Calculated properties

- Sc2AlGaN4 in Pm, No. 6: B1WC theoretical smallest direct gap 3.758 eV
- In3GaNPAs2 in Cm: r²SCAN mean distance from the In site to its first shell of neighbours 2.227 Å